Calculated properties

monoclinic HfO₂, complex of Si at the Hf position and a vacancy on the Hf sublattice (SiHf–VHf) | PBE0 (remark: Si_Hf–v_Hf can rearrange into a lower defect) | E_b (Si(Hf)⁰ + V(Hf)³⁻ → (Si(Hf)-V(Hf))³⁻, energy cost of separating the pair) 2.25 eV